[HSE06] Si, substitutional Al impurity complexed with a Fe interstitial defect (Al_{Si}–Fe_{i}), charge 0, spin 3/2, about Cs symmetry, nucleus: Si with 3 Si at 2.35 to 2.36 Å, 1 Al at 2.49 Å and 1 Fe at 2.68 Å, 2.68 Å from the atom with the most spin (remark: the isotropic part lacks core polarization): weakest principal silicon-29 hyperfine coupling = -8.21 MHz, middle principal silicon-29 HFC value by magnitude = -8.65 MHz, largest-magnitude principal value of the ²⁹Si hyperfine tensor = -13.6 MHz